Bi$_4$TeS$_5$ [Pmn2$_1$, #31] by r2SCAN+rVV10 → density 6.96 g/cm³, energy above competing phases 38 meV/atom, cohesive energy 3.19 eV/atom
ReSi$_3$ [Pm$\bar{3}$n, #223], non-spin-polarized by r²SCAN → density 8.48 g/cm³, cohesive energy 5.22 eV/atom, states at Fermi level 0.296 per eV per atom
Hg$_4$Te$_3$S [P$\bar{4}$3m, #215] by r2SCAN+rVV10 → density 7.82 g/cm³, energy above competing phases 33 meV/atom, cohesive energy 1.84 eV/atom, states at Fermi level 0.01 per eV per atom
LaCoSn [P63/mmc] by r²SCAN → density 7.04 g/cm³, energy above competing phases 217 meV/atom, cohesive energy 4.37 eV/atom, states at Fermi level 0.39 per eV per atom
LaF$_2$ [I4/mmm, #139], non-spin-polarized by r²SCAN → density 5.88 g/cm³, cohesive energy 5.67 eV/atom, states at Fermi level 0.658 per eV per atom
SnNb$_2$O$_5$ [P1, #1] by r2SCAN+rVV10 → density 5.71 g/cm³, energy above competing phases 55 meV/atom, cohesive energy 6.42 eV/atom, states at Fermi level 0.07 per eV per atom
Sn$_2$O(SeO$_3$) [C2/m, #12] by r2SCAN+rVV10 → density 5.37 g/cm³, energy above competing phases 554 meV/atom, cohesive energy 4.12 eV/atom
NiAl3SiN5 [Pbam], no spin by r²SCAN → density 3.79 g/cm³, cohesive energy 5.45 eV/atom
LuIrO$_4$ [C2/m, #12] by r²SCAN → density 8.98 g/cm³, energy above competing phases 90 meV/atom, cohesive energy 5.82 eV/atom
Mn2Co4Si [R-3m] by r²SCAN → density 7.71 g/cm³, energy above competing phases 243 meV/atom, cohesive energy 4.39 eV/atom, states at Fermi level 0.85 per eV per atom
MnIr$_6$AlB [F$\bar{4}$3m, #216] by r²SCAN → density 16.94 g/cm³, energy above competing phases 84 meV/atom, cohesive energy 6.54 eV/atom, states at Fermi level 0.53 per eV per atom
RuSiO$_5$ [C2/c, #15] by r2SCAN+rVV10 → density 4.06 g/cm³, energy above competing phases 238 meV/atom, cohesive energy 5.29 eV/atom, states at Fermi level 0.35 per eV per atom